Computed values

formula	space group	case	method	remark	fault energy per unit area [mJ/m²]
SiC	F-43m	intrinsic stacking fault on (111), with 10×10²⁰ free holes per cm³	PBEsol on r²SCAN geometries	not checked against measurements	-10.1